r²SCAN predicts that Ag2MgSiSe3S (Cm, no. 8) has a modulus of elasticity in shear of 16 GPa and a Young's modulus of 43 GPa.
r²SCAN+rVV10 gives InGeTe (R-3m, no. 166) a modulus of elasticity in shear of 19 GPa and a Young's modulus of 46 GPa.
r²SCAN+rVV10 gives Cs2SiI6 (Fm-3m, no. 225) a modulus of elasticity in shear of 8 GPa and a Young's modulus of 20 GPa.
r²SCAN gives Gd2CoOs3Ge4 (P-4m2) a modulus of elasticity in shear of 72 GPa and a Young's modulus of 187 GPa.
r²SCAN predicts that Li2Ta3N5 (C2/m, no. 12) has a modulus of elasticity in shear of 173 GPa and a Young's modulus of 423 GPa.
r²SCAN gives Cr3Ir7 (C2/m, no. 12) a modulus of elasticity in shear of 200 GPa and a Young's modulus of 488 GPa.
r²SCAN predicts that YCo2Ge2 (I4/mmm, no. 139) has a modulus of elasticity in shear of 74 GPa and a Young's modulus of 184 GPa.
r²SCAN gives Lu2MnSe4 spinel a modulus of elasticity in shear of 23 GPa and a Young's modulus of 61 GPa.
r²SCAN+U gives In2V2O7 (C2/m, no. 12) a modulus of elasticity in shear of 47 GPa and a Young's modulus of 126 GPa.
r²SCAN predicts that MnCoGa (I4mm) has a modulus of elasticity in shear of 71 GPa and a Young's modulus of 186 GPa.
r²SCAN predicts that Mg2SnF6 (P-31m, no. 162) has a modulus of elasticity in shear of 29 GPa and a Young's modulus of 77 GPa.
r²SCAN+U predicts that columbite-type ZnV2O6 has a modulus of elasticity in shear of 62 GPa and a Young's modulus of 166 GPa.
r²SCAN gives Ni5CoS8 (R-3m) a modulus of elasticity in shear of 59 GPa and a Young's modulus of 155 GPa.
r²SCAN predicts that ZnBeTe2 (I-42d, no. 122) has a modulus of elasticity in shear of 33 GPa and a Young's modulus of 82 GPa.
r²SCAN predicts that tetragonal spinel CdMn2O4 has a modulus of elasticity in shear of 37 GPa and a Young's modulus of 101 GPa.
r²SCAN gives CsCuCoF6 (C2/c) a modulus of elasticity in shear of 28 GPa and a Young's modulus of 71 GPa.
r²SCAN predicts that LaZnSbO (P4/nmm) has a modulus of elasticity in shear of 27 GPa and a Young's modulus of 72 GPa.
r²SCAN predicts that Mg4ZnO5 (C2/m) has a modulus of elasticity in shear of 119 GPa and a Young's modulus of 291 GPa.
r²SCAN+U gives CoMn2O4 (I41/amd) a modulus of elasticity in shear of 60 GPa and a Young's modulus of 159 GPa.
r²SCAN gives ThMo2Si2C (P4/mmm, no. 123) a modulus of elasticity in shear of 108 GPa and a Young's modulus of 274 GPa.
r²SCAN predicts that Mg4Te3Se (Pm-3m, no. 221) has a modulus of elasticity in shear of 36 GPa and a Young's modulus of 88 GPa.
r²SCAN gives MgNi3Ga2 (P6_3/mmc, no. 194) a modulus of elasticity in shear of 69 GPa and a Young's modulus of 177 GPa.
r²SCAN gives MnCo2Sn3 (Cmmm, no. 65) a modulus of elasticity in shear of 59 GPa and a Young's modulus of 147 GPa.
r²SCAN gives Mg6Ni (P-1, no. 2) a modulus of elasticity in shear of 30 GPa and a Young's modulus of 73 GPa.